compound, case, functional, remark, anharmonic wavenumber (Morse estimate) [cm-1]
"hydroxylated α-cristobalite SiO2(101) (single silanols, 4.9 OH/nm²)", "band of the O-H stretch of weakly hydrogen-bonded OH bonded to Hf and Si (one mode per cell) at the reacting site after the step Al-O-H* + HfCl4 → Al-O-HfCl3* + HCl (earlier: AlMe3 monomer binds at O-H and loses Me as CH4, then H2O replaces the grafted group's Me with OH, releasing CH4 (twice)), supercell cross-section 1.6 nm²", r²SCAN+rVV10, such values missed their lab check in r2SCAN+rVV10; the product may have lower forms; rough for a hydrogen-bonded group, 3282